Calculated properties

1. HCl* → Cl* + H* on Si-terminated NbSi₂(101̄2) with 13.7 O/nm² precoverage, 1.53 nm² cell: harmonic transition-state theory on optB88-vdW//rev-vdW-DF2 (remark: the same calculation in rev-vdW-DF2 missed its lab check on clean surfaces' barriers; the surface itself rearranges; the layer rearranges into a lower form than its reference; an adsorbed state may be short-lived; only a state on top of the layer, and a chemisorbed one may have been missed; the layer has a lower arrangement that the search missed; counts from the reactant's rearranged layer; the top may be too high, as its layer is in a higher form than the reactant's; may include a further rebuilding of the surface; a lower path, on which other bonds change too, may exist; no saddle, as the path falls straight to the products) log10 of the forward rate constant in s⁻¹ (200 °C) 11.9, log10 of the forward rate constant in s⁻¹ (300 °C) 11.7, log10 of the forward rate constant in s⁻¹ (400 °C) 11.7
2. dissociation of adsorbed CH₂N into HCN* and H* on the Ru/Si-terminated (110) surface of CsCl-type RuSi at an extra Si precoverage of 14.4 nm⁻², 0.97 nm² cell: harmonic transition-state theory on RPBE//rev-vdW-DF2 log10 of the forward rate constant in s⁻¹ (200 °C) -6.0, log10 of the forward rate constant in s⁻¹ (300 °C) -2.5, log10 of the forward rate constant in s⁻¹ (400 °C) -0.1